DFT results

compound; system; theory; remark; mole fraction at the temperature giving a vapor pressure of 1 Torr
gaseous Hg2I4 in the saturated vapor over solid HgI2; structure: layered, space group: I41/amd, formula units per primitive cell: 8; PBE0-D4//rev-vdW-DF2; "the same calculation in rev-vdW-DF2 missed its lab check on differences between like compounds; melting and decomposition are ignored"; 3.8e-05
gaseous TiC17H35NO5 in the saturated vapor over solid Ti2(C8H14NO2)2(OiPr)6 (C8H14NO2 has SMILES COCCN=C(C)C=C(C)[O-]); molecular crystal, P-1, Z = 1 per primitive cell, hypothetical packing taken from the Zr analogue; r2SCAN+rVV10//rev-vdW-DF2; "the same calculation in rev-vdW-DF2 missed its lab check on differences between like compounds; melting and decomposition are ignored; a very soft mode may overstate the entropy and pressure"; 1
gaseous Pt2(CO)2Cl4 in the saturated vapor over solid Pt2(CO)2Cl4; molecular crystal, space group P42/m, Z = 2 in the primitive cell; r2SCAN+rVV10//rev-vdW-DF2; "the same calculation in rev-vdW-DF2 missed its lab check on differences between like compounds; melting and decomposition are ignored"; 1
gaseous InC12H27O3 in the saturated vapor over solid In2(OtBu)6; molecular crystal, P-1, 1 formula unit per primitive cell, disordered crystal approximated by an ordered cell; r2SCAN+rVV10//rev-vdW-DF2; "the same calculation in rev-vdW-DF2 missed its lab check on differences between like compounds; melting and decomposition are ignored; a very soft mode may overstate the entropy and pressure"; 4.4e-07
gaseous Mg4(OiPr)4(Me)4 in the saturated vapor over solid Mg4(OiPr)4(Me)4; molecular crystal, space group P2/c, Z = 2 in the primitive cell; rev-vdW-DF2; "this method missed its lab check on differences between like compounds; melting and decomposition are ignored; this method overstates metal-organics' vapor pressures, on average over tenfold; this functional's sublimation energies depend on the pseudopotentials"; 1